Simulation summary

compound, symmetry, system, theory, result, experiment
type-B NiSi₂/Si interface at a doping concentration of 3 × 10²⁰ cm⁻³, -, -, LDA, interfacial work of separation 2.77 J/m2; Fermi-level penetration into the slab's own bands 0.00 eV; log₁₀ ρ_c (n-type) -8.89 Ω cm²; log10 of the p-type specific contact resistance -9.16 Ω cm², -
CdI, "P3̄m1, trigonal", -, r2SCAN+D4, volume per atom 38 Å³ per atom, -
F₃In, "R3̄c, rhombohedral", -, r2SCAN+rVV10, calculated minimum direct band gap 5.12 eV, band gap 8.2 eV
O₂SbTl, "P2/c, monoclinic", -, r2SCAN+rVV10, total magnetic moment per atom 0.0 Bohr magnetons per atom, -
F₆Sr₂Zn, "C2/c, monoclinic", -, r2SCAN, volume per atom 16 Å³ per atom, -
Ag(100)|NiO|NiO|NiO at −0.5% strain, -, -, PBE, work function (WF) 4.20 eV; ordering energy E_order 131 meV; film force per unit width 1.92 N/m; interfacial work of separation 0.997 J/m2, -
B19 IrMo, "Pmma, orthorhombic", -, r2SCAN, mass per unit volume 16.24 g/cc; formation energy with respect to competing phases -69 meV per atom; energy of cohesion 6.72 eV/atom; D(E_F) 0.65 per eV per atom, -
C₂NiSc, "P4/nmm, tetragonal", -, r2SCAN, total magnetic moment per atom 0.0 Bohr magnetons per atom, -
skutterudite Ge₁₂NdPt₄, -, "(1 0 0) face, a different cut", r2SCAN, surface energy per unit area 1.1 J/m2, -
"HfO2: monoclinic HfO2 with 1 F and 2 H added, in charge state +1, structure bdf682", -, -, PBEsol, ΔE vs. initial structure -0.04 eV, -
Y2Tc, I4/mcm, -, PBE, volume per atom 25 Å³ per atom, -
Cu₄Hf₃Sn₄, "C2/m, monoclinic", -, r2SCAN, total magnetic moment per atom 0.0 Bohr magnetons per atom, -